First-principles data

Sr3Hf2O7 (Ccce), (010) surface; r2SCAN meta-GGA; ionization potential 4.4 eV
Sr3In4Al2 (Cm); r2SCAN meta-GGA; mean energy of a set of vacancies 0.91 eV